Simulation summary

Formula, Space group, System, Theory, Mean ε_trans [%]
rhombohedral ordered Sn0.6Si0.3Ge0.1, "R3m, No. 160", uniaxial [11-20] strain of +1%, r2SCAN, -0.257
trigonal ordered SnSi1.5Ge0.5C2, "P3m1, No. 156", uniaxial [11-20] strain of +0.5%, r2SCAN, -0.092
tetragonal ordered Sr0.25Ca0.75S, "P4/mmm, No. 123", uniaxial [110] strain of +1.5%, r2SCAN, -0.216
rhombohedral ordered Mg0.8Zn0.2Se, "R3m, No. 160", uniaxial [1-100] strain of +1.5%, HSE06, -0.478
LiNbO3-type TiMgO3, -, uniaxial [11-20] strain of +1%, r2SCAN, -0.278
rhombohedral WS2, -, uniaxial [1-100] strain of +2.4%, r2SCAN+D3(BJ), -0.502
MgZnO2, P-3m1, +1% uniaxial strain along [0001], r2SCAN, -0.227
rhombohedral La6IrO12 (lanthanum iridium oxide), "R-3, No. 148", uniaxial [0001] strain of +0.8%, HSE06, -0.230
Zr2PdAl3, R-3m, +1.5% uniaxial strain along [1-100], r2SCAN, -0.319
rhombohedral Ga5InBAs7, "R3m, No. 160", uniaxial [0001] strain of +1.5%, r2SCAN, -0.278
tetragonal intermetallic Hf3Zn2In, "P4/mmm, No. 123", uniaxial [001] strain of -0.5%, r2SCAN, 0.203
wurtzite ZnS, -, uniaxial [11-20] strain of -0.8%, r2SCAN, 0.224
trigonal PtHf2S5Se, "P3m1, No. 156", uniaxial [1-100] strain of -1%, r2SCAN+D3(BJ), 0.236
trigonal Mo3S3Se2Te, "P3m1, No. 156", uniaxial [1-100] strain of +0.8%, r2SCAN+D3(BJ), -0.200
trigonal KGeO6I, "P312, No. 149", uniaxial [1-100] strain of +1.2%, r2SCAN, -0.384
tetragonal ordered Rb0.5Li0.5Cl, "P4/nmm, No. 129", uniaxial [001] strain of +0.8%, r2SCAN, -0.073